Computed values

Q: What does rev-vdW-DF2 on r2SCAN+rVV10 geometries give for the reaction Si-CH3 + CH3OH → Si-OCH3 + CH4 of one molecule with one Si-CH3 bond in organosilicate glass (SiCOH) with one methyl group to each Si (modelled as Si22C22O33H66) (at one 1.84 Å bond picked for a low transition state, with the attacked Si bonded to 3 O and 1 C, and the leaving C to 3 H and 1 Si at angles of 111°, 111° and 112° to the bond) (remark: barely checked against measurements; the glass is a bond-switching model; probably about 0.2 eV too low, to judge by coupled cluster on molecules)?
A: The barrier height ΔE‡ relative to the infinitely separated molecule and glass is 1.45 eV and the reaction barrier measured from the molecule's most stable state beside the bond is 1.99 eV.